Simulation summary

With RPA@r²SCAN, we obtain for AuNi2Zn (I-4m2, No. 119) an enthalpy of formation of -0.14 eV/atom. Calculations on InAl2GaAsSb3 (Pm, No. 6) with r²SCAN yield an enthalpy of formation of -0.29 eV/atom. With HSE, we obtain for Zr2N2Se (P-3m1, No. 164) (remark: doubtful: it includes the strain energy of another functional's geometry) an enthalpy of formation of -1.83 eV/atom. With HSE06+D3(BJ), we obtain for BiSb3Te6 (Pm, No. 6) an enthalpy of formation of -0.16 eV/atom.